the Zr + Ag system (two neutral atoms in free space) (lowest-energy spin-unrestricted solution found) was studied in scalar-relativistic r²SCAN (remark: spin-contaminated, so the true ground state's may differ), where its net number of unpaired electrons at 0.45 Å equals 1.